First-principles data

| Crystal | System | Method | Remark | Ea from the start of the path [eV] |
|---|---|---|---|---|
| uncovered Ta(110) surface | reaction MoOCl4 → MoOCl3* + Cl* (dissociative adsorption), 1.23 nm² surface cell | r²SCAN+rVV10 | this method missed its lab check on barriers; a lower path may exist; no saddle was found | 0.00 |